| formula | case | theory | remark | binding energy of one atom to the rest of the adsorbed cluster, relative to an isolated adatom (positive if bound) [eV] |
|---|---|---|---|---|
| Rh 5-atom cluster supported on TiN(111) with a complete NH layer occupying the next layer of N sites | minimum-energy configuration found, non-reacted with the surface | RPBE | the same calculation in r2SCAN+rVV10 missed its lab check; a much lower form counts as reacted only by a slightly stretched bond; rests on an intact structure that is metastable against reacting with the surface; an idealized termination | 1.52 |
| a 5-atom Mn cluster on β-Si3N4(10-10) with 4.5 NH2 and 4.5 NH per nm² | lowest form found, unreacted with the surface | rev-vdW-DF2 | the same calculation in r2SCAN+rVV10 missed its lab check; may include a change of the surface itself | 1.76 |
| clean m-WO3(001) surface with an adsorbed Rh_3 cluster | minimum-energy configuration found, non-reacted with the surface | rev-vdW-DF2 | the same calculation in r2SCAN+rVV10 missed its lab check; an atom lies within the surface; the flat form isn't level | 0.96 |
| a 3-atom Pd cluster on θ-TaN(0001), with a full layer of NH in the places of the next N | lowest form found, unreacted with the surface | r2SCAN+rVV10 | this method missed its lab check; rests on an intact structure that is metastable against reacting with the surface; the program warned about an electronic state; the slab's magnetism may be an artefact; an idealized termination | 1.47 |
| a 4-atom Mg cluster on bare GaAs(110) | lowest form found, unreacted with the surface | r2SCAN+rVV10 | this method missed its lab check; may include a change of the surface itself; a larger cell may hold a lower, longer shape; the flat form isn't level | -0.12 |
| Ru_4/SiO2(101) (α-cristobalite, 4.9 NH2 nm⁻²) | minimum-energy configuration found, non-reacted with the surface | GGA-PBEsol | the same calculation in r2SCAN+rVV10 missed its lab check; may include a change of the surface itself; an atom lies within the surface; includes the cost of raising sunken adatoms to the surface; rests on an intact structure that is metastable against reacting with the surface; the surface is metastable, as it has a lower form; the flat form isn't level | 1.83 |
| a 3-atom Mn cluster on bare Si(100), with buckled dimers (p(2×2)) | lowest form found, unreacted with the surface | r2SCAN+rVV10 | this method missed its lab check; may include a change of the surface itself; an atom lies within the surface; includes a change of depth between the clusters; the intact adatom is only metastable; the flat form isn't level | 0.20 |